DFT results

Calculations on AcN (actinium nitride) [P6_3mc, no. 186] (-0.75% biaxial strain in the (0001) plane) with DFT (r2SCAN) yield a lowest optical phonon at the zone centre (negative if imaginary) of 61.57 cm⁻¹.